the gas-phase dissociative electron attachment e⁻ + CuH(dmap) → Cu(dmap)⁻ + H (dmap: 1-dimethylamino-2-propoxo) was studied in ωB97M-V//ωB97X-D3(BJ) (remark: not checked against measurements), where its E$_{th}$ (thermochemical, 0 K) equals 1.93 eV.

Within r2SCAN-D4/SMD//B3LYP-D4, H$_3$PO$_4$-assisted hydrolysis of the B–N bond in the SiBN cluster model B(OH)$_2$-NHSiH$_3$ in aqueous solution (microsolvated by 3 extra waters, 1 mol/L etchant, associative route) (remark: this method missed its lab check; in ωB97M-V/SMD it lies below a neighboring minimum, so is no barrier from that side) is found to have a Gibbs free energy change from the isolated reactants to the second transition state (hydrogen transfer) at 25 °C of 12.4 kJ mol⁻¹.

Within HSE06 on r2SCAN geometries, an H atom (of a hydroxyl; nearest O at 0.988 and 1.91 Å; its O has Zn at 2.01 Å (which has 4 O), Zn at 2.10 Å (4 O), Zn at 2.19 Å (4 O)) at interstitial H (charge -1; as a hydroxyl; nearest metals Zn at 2.4 Å, Zn at 2.5 Å, Zn at 2.6 Å, In at 3.1 Å and Ga at 3.3 Å) in reduced-density amorphous InGaZnO$_4$ (ρ = 5.24 g cm⁻³) (remark: such values missed their lab check, which had only other elements; a learned potential made the glass; metals trap two of the electrons, and in HSE06 such forms are almost never as stable as charge +1; includes a lasting rearrangement of the glass) is found to have a ²H quadrupolar coupling constant (C_Q) of 0.230 MHz and an electric-field-gradient (EFG) asymmetry η of 0.06.

Within r2SCAN with half a core hole, an O atom (of a hydroxyl; neighbours Ga at 1.91 Å (which has 4 O), Ga at 1.95 Å (4 O); H at 0.993 Å; 0.99 Å from the defect) at interstitial H (charge +1; as a hydroxyl; nearest metals Ga at 2.4 Å, Ga at 2.5 Å, Ga at 2.5 Å, Ga at 2.7 Å and In at 3.2 Å) in a-InGaZnO (In:Ga:Zn = 1:3:2) (broadened by 1 eV, energy scale aligned to the experimental peak of ZnO) (remark: not checked against measurements; a learned potential made the glass) is found to have an absolute height of the 1st of 3 peaks in the oxygen K-edge absorption spectrum of 0.81 Mb, an O K-edge XAS peak cross-section (peak 2 of 3) of 1.38 Mb and an oxygen K-edge X-ray absorption cross section at peak 3 of 3 of 1.58 Mb.

gaseous SiCl2(C2H4) (name: dichloro(ethylene)silicon) was studied in B2GP-PLYP-D3(BJ)//ωB97X-D3(BJ) (remark: not checked against measurements), where its vertical IP equals 9.44 eV, its first adiabatic ionization energy equals 8.49 eV, its EA_ad (rearranged anion structure) equals 0.65 eV and its vertical detachment energy of the rearranged anion equals 2.70 eV.

The etch step (*O)2Si(OH)2 + H2O(g) → (*O)Si(OH)3 + *OH (H2O breaking the Si-O back bond; once the site has reacted with 1 H2O) on amorphous SiO2 with 4.1 OH per nm² (at the Si that starts bonded to O at 1.62, O at 1.63, O at 1.63 and O at 1.64 Å, whose 1.63 Å bond breaks, 1.45 nm² cell) was studied in r2SCAN+rVV10 (remark: one patch of a glass that a learned potential made; one site of one small amorphous model; the surface is metastable, as it has a lower form), where its zero-point energy term ΔZPE in the reaction barrier from the adsorbed state equals -0.08 eV, its ZPE correction to E$_{TS}$ (referenced to the separated reactants) equals 0.04 eV, its zero-point contribution to the adsorption energy of the reactant equals 0.12 eV and its zero-point term in the energy of reaction, referenced to the separated reactants equals 0.11 eV.

An O atom (bonded to 3 In; 3.83 Å from the defect) at interstitial H (charge -1; as H on metal; nearest metals In at 1.9 Å, In at 2.0 Å, Ga at 2.6 Å, Ga at 3.1 Å and In at 3.1 Å) in a-InGaZnO (In:Ga:Zn = 2:2:1) was studied in LAK on r2SCAN geometries (remark: such values missed their lab check; a learned potential made the glass; usually not the lowest form at this charge), where its ¹⁷O C_Q equals 3.22 MHz.

oxygen interstitial defect in amorphous In-Ga-Zn oxide of metal composition In:Ga:Zn = 2:1:2 (peroxide-type site, coordination in charge state 0: O_a (Zn 2.00 Å, In 2.14 Å), O_b (Zn 1.93 Å, In 2.27 Å)) was studied in HISS (remark: a learned potential made the glass; not checked against measurements, and a related check on crystals missed; one site in one model), where its charge-state transition level (0/2-) under the CBM equals 0.80 eV and its charge-state transition level (0/2-) referenced to the VBM equals 2.43 eV.

TiO$_2$ (rutile phase, 8-f.u. supercell, 1 Ti replaced with Hf) ((110) epilayer with 0% strain along both in-plane directions, space group C2/m, axes as in undistorted rutile, ordered a ≤ b) was studied in PBEsol (remark: not checked against measurements; for one orientation of the dopants), where its unit cell parameter a equals 4.631 angstrom, its b lattice parameter equals 4.631 angstrom, its unit-cell dimension c equals 2.977 angstrom, its V per formula unit equals 31.92 Å3 and its largest departure of a unit-cell angle from 90° equals 0.7 °.

solid W(C4H6)3 (C4H6 has SMILES C=CC=C) (molecular crystal, space group P63/m, 2 formula units per primitive cell, hypothetical packing copied from the Mo analogue, an ordered model of a disordered crystal) was studied in rev-vdW-DF2, where its mean distance between bonded tungsten and carbon atoms equals 2.307 angstrom, its shortest intermolecular carbon–hydrogen contact distance equals 2.76 angstrom, its shortest intermolecular H···H distance equals 2.29 angstrom and its shortest intermolecular C···C distance equals 3.67 angstrom.

Within ωB97M-V//ωB97X-D3(BJ), the electron-induced loss of a singly charged hydrogen cation from gas-phase RhH(CO) leaving neutral Rh(CO) and 2 free electrons (remark: not checked against measurements; unsure, as CCSD(T) disagrees) is found to have an E$_{th}$ (thermochemical, 0 K) of 16.09 eV.

Vacancy-mediated Rh diffusion in NiAl in Pm$\bar{3}$m (Ni-site substitutional–vacancy pair, vacancy also on the Ni site) was studied in PBEsol on r2SCAN geometries (remark: the same calculation in r2SCAN missed its lab check), where its extrinsic diffusion activation energy (fixed vacancy concentration) equals 3.05 eV.